Relaxed structures from a DFT study of the gas-phase ligand exchange ScHCl2 + AlH3 → ScH2Cl + AlH2Cl

They can include metastable forms and fragments. Learned potentials proposed many of the starting structures.

The reactants' complex (1 Al, 2 Cl, 4 H and 1 Sc atoms, singlet), relaxed in ωB97X-D3(BJ):
8
pbc="F F F"
Sc -1.044 0.79 -0.341
Cl -2.827 -0.139 -1.388
Cl -0.949 2.999 0.16
H -0.337 -0.335 1.083
Al 1.138 -0.861 0.371
H 2.345 -0.151 1.098
H 1.017 -2.391 -0.002
H 0.657 0.089 -0.98
